Simulation summary

According to DFT-HSE06, MgBe3S4 (P63mc) has an atomic volume of 16.2 Å³/atom. At the DFT-r2SCAN level, IrCu3 (P63/mcm, no. 193) shows an atomic volume of 12.4 Å³/atom. According to DFT-r2SCAN, La3RuIr2In3 (P-62m, no. 189) has an atomic volume of 23.2 Å³/atom. According to r²SCANh, Cu15Mg8GaSi8Se24S8 (P1, no. 1) has an atomic volume of 21.2 Å³/atom.